CoNi2Si6 (100) surface (#139), slab thickness = 3.8 Å by GGA-PBEsol -> electronic DOS in a window of about ±0.2 eV centered on the Fermi energy 0.397 states/eV per atom
Ag3Cd (P63/mmc), (0001) surface, 9.6 Å film by RPBE (remark: doubtful) -> electronic DOS in a window of about ±0.2 eV centered on the Fermi energy 0.311 states/eV per atom
NbWS2Te2 (#187), In substituting for W, substituted fraction x = 1/4 by r2SCAN+rVV10 -> substitutional energy 2.88 eV
LaAu (Cmcm), (010) surface, 17.0 Å film by r²SCAN -> electronic DOS in a window of about ±0.2 eV centered on the Fermi energy 0.823 states/eV per atom